BN (space group F-43m), 30° partial dislocation of Shockley type, Burgers vector 1/6⟨112⟩, line along ⟨110⟩, glide plane (111), core structure: shuffle set, without the glide set's core column, dipole array with cores 12 Å apart
functional: r2SCAN meta-GGA
remark: not checked against measurements
d_min(B-N) at the B core: 1.50 Å
max. B-N bond length, B core: 1.67 Å